First-principles data

r2SCAN meta-GGA run on sigma-phase Ta11Rh4 finished: magnetization M = 0.0 Bohr magnetons per atom
DFT (PBEsol) run on zinc-blende cadmium(II) selenide finished: magnetization M = 0.0 Bohr magnetons per atom
r2SCAN meta-GGA run on barium lanthanum oxide BaLaO (P4/nmm, #129) finished: modulus of elasticity in shear = 13 GPa, Young's modulus (Y) = 33 GPa
the study of doping limits (r2SCAN+rVV10, against HSE06's band edges) run on NaBC (P63/mmc) finished: lowest Fermi level attainable by p-type doping, referenced to the VBM = -0.28 eV, upper limit of the Fermi level under n-type doping, measured down from the CBM = 0.82 eV, larger of the doping-limit offsets E_C − E_lim(n) and E_lim(p) − E_V = 0.82 eV
r2SCAN meta-GGA run on K2RuO4 (potassium ruthenate(VI)) (Pnma, #62) finished: magnetization M = 0.0 Bohr magnetons per atom
r2SCAN meta-GGA run on Ti4SiC2 (P63/mmc) finished: average surface energy of the equilibrium crystal shape = 2.18 J m⁻², relative area of the most exposed facet family in the Wulff construction = 49 %, flatness of the equilibrium crystal habit = 1, degree of elongation of the equilibrium particle shape = 1.02, equilibrium crystal shape (ECS) sphericity Ψ = 0.91, 5 nm particle formation energy = -0.562 eV/atom
r2SCAN meta-GGA run on Er2Zr3Sn4 (P21/c), (11-3) surface finished: WF = 3.8 eV
r2SCAN meta-GGA run on V4AlC3 MAX phase, dilute Ga impurity finished: ΔH_sol(Ga on C site) = 3.90 eV, solution energy of Ga on the C site at saturation = 4.00 eV, volume change per Ga atom substituting for C = 10.7 Å^3
r2SCAN meta-GGA run on Sr3AlSbO7 (I4mm) finished: incompressibility = 121 GPa
r2SCAN meta-GGA run on K4MgCl6 (R-3c) finished: crystallographic density D_x = 2.13 g cm⁻³, E_compound − E_competing phases = -6 meV atom⁻¹, cohesive energy = 3.41 eV/atom
r2SCAN+rVV10 run on samarium chromium boride SmCrB4 (Pbam, #55) finished: degree of elongation of the equilibrium particle shape = 1.032, flatness of the equilibrium crystal habit = 1.01, relative area of the most exposed facet family in the Wulff construction = 25 %, average surface energy of the equilibrium crystal shape = 2.84 J m⁻², 5 nm particle formation energy = -0.428 eV/atom, equilibrium crystal shape (ECS) sphericity Ψ = 0.95
r2SCAN meta-GGA run on Ag2PbS3 (Cmc21) finished: calculated E_gap = 0.0 eV
a calculation of effective masses (r2SCAN on HSE06+D3's structure, without spin-orbit coupling) run on bismuth indium selenide Bi2In4Se9 (P2_1/m, #11) finished: energy separation between the highest and second-highest valence bands at the VBM k-point = 0.10 eV
the study of a defect (r2SCAN, against HSE06's band edges, with one trapped carrier's self-interaction removed) run on LiGaO2 (lithium metagallate) (Pna2_1, #33), Va_Li defect finished: defect formation energy E_f (E_F at midgap, most favorable chemical potentials) = 1.62 eV
r2SCAN meta-GGA run on Nd2W3O12 (neodymium(III) tungstate) (C2/c, #15) finished: modulus of elasticity in shear = 35 GPa, Young's modulus (Y) = 91 GPa
r2SCAN+rVV10 run on Zn2Ni(BC4N4)3(CN)4 (P3m1, #156) finished: crystallographic density D_x = 1.78 g cm⁻³, E_compound − E_competing phases = 607 meV atom⁻¹, cohesive energy = 5.65 eV/atom